OH-terminated amorphous Ta2O5 (4.7 OH nm⁻²), reaction [C5H7O2]* + MoCl5 → Cl* + [C5H7O2]MoCl4* at a full inhibitor layer of acetylacetone (enol) (bound by Hacac + OH* → C5H7O2* + H2O; 3.1 per nm²), lateral cell area: 1.27 nm² by r²SCAN+rVV10 (remark: an unconfirmed saddle; one patch of a glass that a learned potential made; the slab has a lower form) => Bader net atomic charge of the reacting Ta at the saddle point 3.01 e, Bader net atomic charge of the reacting O at the saddle point -1.24 e, Bader net atomic charge of the reacting Mo at the saddle point 2.04 e, Bader net atomic charge of the reacting Cl at the saddle point -0.49 e